Simulation summary

Within RPBE, the Mo monomer on Al(111) with a quarter of the first-layer atoms replaced by Mg (remark: the same calculation in r2SCAN+rVV10 missed its lab check on metal adatoms; the adatom is metastable, as it's lower once it enters or rearranges the surface; functionals disagree on its spin; the added element's arrangement is assumed) is found to have an adatom adsorption energy, E$_{ads}$ = E(slab+atom) − E(slab) − E(atom) of -2.951 eV.
the Co monomer on Ru(0001) with a quarter of the first-layer atoms replaced by Pt was studied in DFT (PBEsol) (remark: the same calculation in r2SCAN+rVV10 missed its lab check on metal adatoms; the added element's arrangement is assumed), where its adatom adsorption energy, E$_{ads}$ = E(slab+atom) − E(slab) − E(atom) equals -4.753 eV.
a lone V ad-atom on Pt(100) was studied in DFT (PBEsol) (remark: the same calculation in r2SCAN+rVV10 missed its lab check on metal adatoms; functionals disagree on its spin), where its adatom adsorption energy, E$_{ads}$ = E(slab+atom) − E(slab) − E(atom) equals -6.977 eV.
a single S adatom on Rh(110) was studied in r2SCAN+rVV10 (remark: not checked against measurements; the slab's magnetism may be an artefact), where its adatom adsorption energy, E$_{ads}$ = E(slab+atom) − E(slab) − E(atom) equals -5.746 eV.
a single indium adatom supported on monolayer SnS$_2$ in the 1T phase was studied in rev-vdW-DF2 (remark: the same calculation in r2SCAN+rVV10 missed its lab check on metal adatoms), where its adatom adsorption energy, E$_{ads}$ = E(slab+atom) − E(slab) − E(atom) equals -2.546 eV.
Within rev-vdW-DF2, one Re atom adsorbed on bare NiSi(010) (Pnma, b < a and b < c) (remark: the same calculation in r2SCAN+rVV10 missed its lab check on metal adatoms; probably depends on the cell's size; the thin slab distorts; the surface is metastable, as it has a lower form) is found to have an adatom adsorption energy, E$_{ads}$ = E(slab+atom) − E(slab) − E(atom) of -7.052 eV.
a single Al atom adsorbed on the Mo(110) surface at a biaxial tensile strain of 3% was studied in r2SCAN+rVV10 (remark: this method missed its lab check on metal adatoms), where its adatom adsorption energy, E$_{ads}$ = E(slab+atom) − E(slab) − E(atom) equals -4.324 eV.
a single Pt adatom on Ag(110) was studied in r2SCAN+rVV10 (remark: this method missed its lab check on metal adatoms; the adatom is metastable, as it's lower once it enters or rearranges the surface), where its adatom adsorption energy, E$_{ads}$ = E(slab+atom) − E(slab) − E(atom) equals -5.122 eV.
Within RPBE, an individual Ta atom on the (110) surface of Nb (remark: the same calculation in r2SCAN+rVV10 missed its lab check on metal adatoms) is found to have an adatom adsorption energy, E$_{ads}$ = E(slab+atom) − E(slab) − E(atom) of -5.742 eV.
a single Si adatom on monolayer WS2 was studied in r2SCAN+rVV10 (remark: not checked against measurements), where its adatom adsorption energy, E$_{ads}$ = E(slab+atom) − E(slab) − E(atom) equals -1.315 eV.
a single Cu adatom on bare anatase TiO2(101) was studied in HSE06+D3(BJ)//r2SCAN+rVV10 (remark: the same calculation in r2SCAN+rVV10 missed its lab check on metal adatoms; the program warned about an electronic state), where its adatom adsorption energy, E$_{ads}$ = E(slab+atom) − E(slab) − E(atom) equals -1.884 eV.
Within rev-vdW-DF2, a lone Cr ad-atom directly on MgO(100), with no layer in between (remark: the same calculation in r2SCAN+rVV10 missed its lab check on metal adatoms) is found to have an adatom adsorption energy, E$_{ads}$ = E(slab+atom) − E(slab) − E(atom) of -0.611 eV.
an individual Ga atom on the (100) surface of W was studied in RPBE (remark: the same calculation in r2SCAN+rVV10 missed its lab check on metal adatoms), where its adatom adsorption energy, E$_{ads}$ = E(slab+atom) − E(slab) − E(atom) equals -3.810 eV.
a single cobalt adatom on the (100) surface of copper with quarter-monolayer nitrogen coverage was studied in r2SCAN+rVV10 (remark: this method missed its lab check on metal adatoms; the adatom is metastable, as it's lower once it enters or rearranges the surface; the added element's arrangement is assumed), where its adatom adsorption energy, E$_{ads}$ = E(slab+atom) − E(slab) − E(atom) equals -3.188 eV.
an individual Ag atom on the (0001) surface of Zr was studied in DFT (PBEsol) (remark: the same calculation in r2SCAN+rVV10 missed its lab check on metal adatoms), where its adatom adsorption energy, E$_{ads}$ = E(slab+atom) − E(slab) − E(atom) equals -3.251 eV.
a single C adatom supported on a MoTe$_2$ monolayer sheet was studied in DFT (PBEsol) (remark: not checked against measurements; the adatom is metastable, as it's lower once it enters or rearranges the surface), where its adatom adsorption energy, E$_{ads}$ = E(slab+atom) − E(slab) − E(atom) equals -3.788 eV.
Within HSE06+D3(BJ)//r2SCAN+rVV10, a single In adatom on monolayer MoSe2 (remark: the same calculation in r2SCAN+rVV10 missed its lab check on metal adatoms; D3's coefficients switch near this geometry) is found to have an adatom adsorption energy, E$_{ads}$ = E(slab+atom) − E(slab) − E(atom) of -1.487 eV.